With DFT (PBEsol), we obtain for the step along [1-10] on the (110) surface of MoSi2 (molybdenum disilicide) (C11b structure, unreconstructed, one layer high, from the vicinal (2 2 -1) surface with terraces 15.6 Å wide, lowest-energy edge termination in PBEsol at midway chemical potentials, whose least coordinated atom is Si with 5 neighbours, with 1 more Si atom per period than the crystal and its terraces would have, mean over the Mo atoms with 8 neighbours within 3.13 Å) an outward displacement from the bulk position normal to the vicinal surface of -0.10 Å, an average bond length change relative to bulk of -1.2 % and an εd − EF (occupied states only) of -2.40 eV.